When SnIn$_6$Mg$_2$ in P$\bar{1}$, triclinic is calculated with r2SCAN, the calculated E$_g$ is 0.00 eV.
We ran r2SCAN on InPdCa in Pnma, orthorhombic and found that its calculated E$_g$ is 0.00 eV.
We ran HSE06 on Ga$_2$BaGeS$_6$ in P1, triclinic and found that its calculated E$_g$ is 3.55 eV. When Ga2BaGeS6 (trigonal, R3) is measured, the band gap is 3.26 eV.
When MoTeS in P$\bar{3}$m1, trigonal is calculated with HSE06, the calculated E$_g$ is 0.51 eV.